Calculations on interstitial Al in diamond cubic Si [Fd-3m] (charge +1, no free-carrier scattering) with PBEsol (partly with r2SCAN force constants) + T-matrix and Boltzmann transport (remark: the same calculation in r2SCAN missed its lab check on dopants that give free carriers; from a small supercell, whose images affect the defect strongly) yield a phonon thermal conductivity at 300 K and a defect density of 1 × 10¹⁷ cm⁻³ of 131 W/mK, a phonon thermal conductivity at 300 K and a defect density of 1 × 10¹⁸ cm⁻³ of 130 W/mK, a lattice thermal conductivity at 300 K for a defect concentration of 1 × 10¹⁹ cm⁻³ of 122 W/mK, a lattice thermal conductivity κ_L (300 K, 1e20 defects/cm³) of 88.4 W/mK and a κ_ph (T = 300 K, n_def = 1 × 10²¹ cm⁻³) of 43.8 W/mK.
Calculations on an In atom (neighbours O at 2.10, 2.12, 2.18, 2.26 and 2.50 Å; nearest metal Ga at 2.99 Å; 1.72 Å from the defect) with the most spin in its sphere at an O vacancy (charge +1; the missing O was bonded to 3 In and 1 Ga; nearest metals In at 1.7 Å, Ga at 2.0 Å, In at 2.5 Å, In at 2.5 Å and Zn at 3.3 Å) in low-density amorphous InGaZnO4 (5.53 g/cm³) with r2SCAN (remark: a learned potential made the glass; this form is never the stable one in HSE06) yield an atomic s spin population ρ_s in the PAW sphere of 0.059 electrons, a p spin population ρ_p inside the atom's PAW sphere of 0.057 electrons and a l = 2 spin population in the atom's PAW augmentation sphere of 0.013 electrons.
With HSE06, we obtain for Ti-site Pd (Pd_Ti) in rutile TiO2 [P4_2/mnm, tetragonal] (remark: a charge may not be stable) an emission FWHM at 300 K for hole capture in charge state -1 of 0.70 eV.
With PBEsol on HSE06 geometries, we obtain for a complex of Si-site Mg and an O monovacancy (Mg_Si–V_O) in alpha-quartz SiO2 (charge +1, spin 1/2, about C1 symmetry, nucleus: Si with 4 O at 1.58 to 1.81 Å, part of the defect, 5.81 Å from the atom with the most spin) (remark: HSE06, which gave the structure, may spread the hole too far; the isotropic part lacks core polarization) a ²⁹Si Fermi contact term of 0.00 MHz and an axial component b of the ²⁹Si hyperfine tensor (A∥ = a + 2b) of -0.06 MHz.
Calculations on an interstitial As atom (As_i) in rhombohedral TiBaO3 [R3m, rhombohedral] with HSE06 (remark: a lower state may be missing; the host's gap is unsure; this method missed its lab check) yield a (+/3+) thermodynamic transition level above the valence band edge of 3.24 eV, a (+/3+) thermodynamic transition level below the conduction band edge of 1.05 eV, a (-/+) thermodynamic transition level above the valence band edge of 3.37 eV and a (-/+) thermodynamic transition level below the conduction band edge of 0.91 eV.
Calculations on the reaction Mo(PhEt)2(g) + 16 H2O2(g) → Mo(s) + 16 CO2(g) + 26 H2(g) (PhEt: ethylbenzene) with CCSD(T) with measured sublimation enthalpies yield a ΔH_298K for the reaction of -44.41 eV.
With B2GP-PLYP-D3(BJ)//ωB97X-D3(BJ), we obtain for the gas-phase dissociative electron attachment e⁻ + SiH2Cl2 → SiH2Cl⁻ + Cl (remark: not checked against measurements) a thermochemical threshold E_th(0 K) of 2.91 eV.
With RPBE on rescaled r2SCAN geometries, we obtain for O at a vacancy trap on the Hf sublattice of cubic HfN [Fm-3m, cubic] (O next to 3 Hf and 4 N, including the vacancy's formation, O taken from O2 gas, removed Hf referred to the pure element) (remark: not checked against measurements; a site further from the vacancy may bind it more) a heat of solution without zero-point correction of 0.75 eV and a zero-point-corrected dissolution energy (zero-point term from r²SCAN) of 0.82 eV.
Calculations on Zr-site Al (Al_Zr) in baddeleyite (ZrO2) (net spin 1 μB at charge 0 and 0 μB at charge -1) with DD-r2SCAN + one-dimensional multiphonon theory with HSE06 coupling (remark: the same atoms are lower as another defect; the host also self-traps holes; from an extrapolated curve; near or past the s-wave limit, so it only shows fast capture; such values missed their lab check badly, and real capture can be far faster) yield a direct NMP hole capture cross section, 300 K, charge state -1 of 8.5e-13 cm².
With r2SCAN+rVV10, we obtain for thiophene adsorbed on TiN(111), with a full layer of NH in the places of the next N (coverage 1.08 per nm², intact) (remark: an idealized termination) an adsorption-induced deformation energy of the surface of 0.01 eV, a deformation energy of the adsorbate of 0.00 eV, an interaction energy of adsorbate and substrate frozen in their adsorbed geometries of -0.43 eV and a nonlocal correlation contribution to the adsorption energy (dispersion) of -0.31 eV.
Calculations on polar orthorhombic (Pca21) HfO2 with Al on 6.25% of the cation sites and F on 3.12% of the anion sites (stress-free, one quasi-random Hf30Al2O62F2 cell) with r2SCAN+rVV10 (remark: not checked against measurements) yield a K_VRH of 208 GPa and a Hill shear modulus, G_H of 101 GPa.
Calculations on the reaction Ge2H6(g) + H* → GeH3* + GeH4(g) (exchange with a surface group; the molecule's Ge atom gives one of its own H atoms to the leaving group, and takes the surface's) at a surface Ge atom next to Si on hydrogen-terminated Si(001)-2×1 surface (2.36 nm² cell) with ωB97M-V//r2SCAN+rVV10 with a CCSD(T) cluster correction (remark: not checked against measurements) yield a forward reaction barrier from the adsorbed state of 1.83 eV, a transition-state energy relative to the separated reactants of 1.34 eV, an E_b,rev referenced to the adsorbed products of 1.95 eV and an effective energy barrier including the desorption step (largest climb from any state to any later state) of 1.83 eV.